Relaxed structures from a DFT study of the aqueous cleavage of the Si-N bond of Si(NH2)2-NH in the ring Si(NH2)2NH(SiH2NH) (a cluster model of silicon nitride) by water (helped by H3PO4); 3 further explicit waters

They can include metastable forms and fragments. Learned potentials proposed many of the starting structures.

The reactants' complex (19 H, 4 N, 8 O, 1 P and 2 Si atoms, singlet), relaxed in B3LYP-D4 in a continuum of water:
34
pbc="F F F"
N -2.003 -0.469 -3.109
Si -0.706 -0.25 -2.065
N -1.356 0.927 -0.853
N 0.068 -1.555 -1.193
Si 1.624 -1.205 -1.953
N 0.831 0.16 -2.685
O -3.505 -0.321 0.394
O 0.495 1.186 1.146
P 0.505 0.129 2.232
O 1.965 -0.008 2.851
O 0.184 -1.289 1.561
O -0.433 0.313 3.389
O 4.037 0.313 1.245
O 2.626 2.168 -0.158
O -3.023 -0.295 3.066
H -2.97 -0.311 -2.834
H -1.93 -1.029 -3.955
H -2.216 0.54 -0.379
H -1.615 1.833 -1.262
H -0.329 -2.492 -1.117
H 2.702 -0.879 -0.999
H 2.093 -2.259 -2.882
H 1.171 0.942 -3.235
H -4.369 0.099 0.266
H -3.356 -0.32 1.376
H -0.653 1.106 -0.085
H 2.736 0.06 2.206
H 0.184 -1.316 0.559
H 4.203 -0.45 0.671
H 3.65 1.006 0.649
H 2.783 3.067 0.166
H 1.813 1.855 0.32
H -3.151 -1.168 3.466
H -2.056 -0.088 3.197

The products' complex (19 H, 4 N, 8 O, 1 P and 2 Si atoms, singlet), relaxed in B3LYP-D4 in a continuum of water:
34
pbc="F F F"
N 0.594 2.301 0.426
Si -1.068 1.479 -0.117
N -2.807 0.727 -0.736
N -1.094 0.386 1.244
Si 0.026 -0.321 2.317
N 0.724 -1.827 1.546
O -0.31 -1.819 -1.928
O 2.815 0.614 0.37
P 2.744 -0.147 -0.946
O 2.132 -1.541 -0.779
O 4.271 -0.478 -1.434
O 2.077 0.673 -2.048
O -1.757 2.99 0.039
O -0.466 0.996 -1.577
O -1.506 -3.022 0.202
H 0.515 2.748 1.344
H 0.821 3.057 -0.228
H -3.586 0.837 -0.078
H -2.728 -0.277 -0.931
H -2 -0.07 1.367
H -0.674 -0.846 3.505
H 1.167 0.536 2.659
H -0.061 -2.427 1.204
H -2.295 -2.513 0.445
H 0.613 -1.785 -1.56
H 1.327 -1.655 0.683
H -1.159 -2.581 -0.618
H 1.44 1.679 0.449
H -2.7 3.104 -0.137
H -3.103 1.162 -1.616
H 4.797 0.325 -1.584
H -0.563 -0.873 -1.926
H 1.285 -2.389 2.199
H 0.529 0.958 -1.754

An intermediate (19 H, 4 N, 8 O, 1 P and 2 Si atoms, singlet), relaxed in B3LYP-D4 in a continuum of water:
34
pbc="F F F"
N 1.432 -0.883 -0.505
Si 0.075 0.184 -1.214
N 0.37 0.693 -2.811
N -1.085 -1.197 -1.545
Si -2.405 -0.402 -0.757
N -1.199 0.669 -0.086
O -0.63 -3.415 0.073
O -0.625 -2.68 2.6
P -0.008 -1.273 3.037
O 0.051 -1.25 4.528
O -1.077 -0.166 2.579
O 1.277 -1.031 2.264
O 1.937 1.542 1.87
O 0.213 4.026 -1.202
O 1.181 1.638 -0.618
H 1.421 -1.82 -0.919
H -0.577 3.949 -1.762
H -0.095 0.262 -3.603
H 1.009 1.435 -3.076
H -1.145 -1.67 -2.446
H -3.133 -1.211 0.25
H -3.408 0.25 -1.638
H -1.325 1.626 0.238
H 0.23 -3.784 -0.179
H 1.339 -1.01 0.537
H 2.366 -0.493 -0.668
H -0.771 -2.632 -0.536
H -1.034 0.087 1.611
H 1.391 2.094 2.451
H 1.711 0.602 2.114
H -0.592 -2.903 1.618
H 0.833 4.561 -1.722
H 1.446 1.655 0.362
H 0.826 2.549 -0.846

An intermediate (19 H, 4 N, 8 O, 1 P and 2 Si atoms, singlet), relaxed in B3LYP-D4 in a continuum of water:
34
pbc="F F F"
N 0.96 1.761 0.202
Si 0.858 0.063 -0.272
N 1.439 -0.422 1.556
N -0.639 -0.88 -0.008
Si -1.107 -0.899 -1.693
N 0.061 0.352 -1.923
O 2.177 -3.474 -0.628
O -3.085 2.339 0.011
P -2.519 2.038 1.45
O -1.093 2.68 1.542
O -3.435 2.536 2.503
O -2.352 0.472 1.573
O -1.462 2.651 -1.953
O 1.003 -3.322 1.85
O 2.276 -0.687 -0.806
H 0.997 2.406 -0.588
H 1.712 2.011 0.846
H 2.404 -0.141 1.757
H 1.38 -1.442 1.726
H -0.665 -1.694 0.606
H -0.853 -2.191 -2.381
H -2.518 -0.514 -1.938
H 0.581 0.515 -2.784
H 2.25 -2.498 -0.729
H 1.552 -3.748 -1.316
H -2.412 2.461 -0.753
H 0.851 0.019 2.27
H -0.299 2.271 0.978
H -0.865 1.839 -1.95
H -0.874 3.403 -1.78
H 1.424 -3.5 0.974
H 1.543 -3.807 2.493
H -1.71 0.008 0.925
H 2.423 -0.606 -1.76

An intermediate (19 H, 4 N, 8 O, 1 P and 2 Si atoms, singlet), relaxed in B3LYP-D4 in a continuum of water:
34
pbc="F F F"
N 1.627 1.998 -0.237
Si 1.207 0.231 -0.839
N -0.04 0.776 -1.922
N 2.837 -0.179 -1.242
Si 2.776 -1.77 -1.872
N 1.009 -1.76 -1.661
O -0.568 -2.683 0.959
O -2.934 -1.452 0.847
P -2.877 0.121 0.566
O -1.694 0.708 1.331
O -2.575 0.274 -0.995
O -4.232 0.675 0.851
O -0.812 3.186 0.696
O -1.093 -0.136 3.87
O 0.66 -0.286 0.635
H 2.047 2.586 -0.965
H 0.787 2.507 0.118
H -0.08 1.775 -2.127
H -0.164 0.268 -2.797
H 3.644 0.422 -1.092
H 3.422 -2.82 -1.055
H 3.153 -1.922 -3.294
H 0.617 -2.432 -0.993
H -0.4 -3.127 1.804
H 0.01 -1.881 0.958
H -2.049 -1.92 0.888
H -1.615 0.449 -1.262
H 2.297 1.973 0.54
H -1.207 2.324 0.984
H -0.749 3.72 1.502
H -1.903 -0.09 4.398
H -1.363 0.171 2.972
H 0.452 -1.841 -2.517
H -0.19 0.138 0.949

An intermediate (19 H, 4 N, 8 O, 1 P and 2 Si atoms, singlet), relaxed in B3LYP-D4 in a continuum of water:
34
pbc="F F F"
N 1.281 -0.774 -0.588
Si 0.655 0.944 -0.826
N 2.368 1.636 -0.305
N 0.684 1.661 -2.389
Si -0.791 1.13 -3.095
N -1.089 0.213 -1.592
O -0.815 -2.665 -1.179
O -1.437 -0.026 1.996
P -0.799 -1.407 2.206
O 0.721 -1.345 2.018
O -1.081 -1.827 3.76
O -1.463 -2.511 1.409
O -0.041 1.567 0.508
O -3.397 0.425 0.219
O 2.595 0.556 2.392
H 0.724 -1.509 -1.063
H 1.187 -1.028 0.442
H 3.151 1.383 -0.919
H 2.595 1.313 0.659
H 1.405 2.275 -2.76
H -0.669 0.24 -4.268
H -1.818 2.166 -3.327
H -1.925 0.473 -1.037
H -0.737 -3.587 -1.464
H -1.066 -2.684 -0.212
H -1.142 -0.813 -1.693
H 2.262 -0.912 -0.854
H 2.347 2.661 -0.268
H 1.855 -0.107 2.359
H -0.631 0.977 1.081
H -2.738 0.229 0.938
H -3.763 1.292 0.446
H -0.723 -1.185 4.394
H 2.294 1.238 3.011

An intermediate (19 H, 4 N, 8 O, 1 P and 2 Si atoms, singlet), relaxed in B3LYP-D4 in a continuum of water:
34
pbc="F F F"
N 2.347 -2.512 0.401
Si 0.66 -1.626 0.06
N 1.527 -0.303 -0.874
N -1.142 -0.894 -0.476
Si -1.492 -2.407 -1.364
N 0.05 -2.961 -0.845
O -3.25 0.837 1.049
O -0.079 4.076 -1.244
P -0.617 2.671 -0.592
O -0.315 1.564 -1.608
O 0.213 2.555 0.686
O -2.109 2.823 -0.332
O 0.524 -1.275 1.643
O -0.851 0.806 2.454
O 2.665 1.558 0.915
H 3.013 -1.912 0.9
H 2.206 -3.334 1
H 2.087 -0.659 -1.658
H 0.869 0.434 -1.259
H -1.073 -0.014 -1.028
H -1.649 -2.172 -2.813
H -2.667 -3.111 -0.812
H -0.521 4.289 -2.081
H -2.886 1.602 0.515
H -4.051 1.173 1.477
H -1.776 -0.678 0.302
H 1.778 2.009 0.817
H 0.525 -3.841 -1.033
H -0.071 -0.524 1.954
H 2.167 0.244 -0.251
H -0.439 1.489 1.858
H 3.312 2.184 0.56
H 2.823 -2.85 -0.443
H -1.778 0.759 2.124
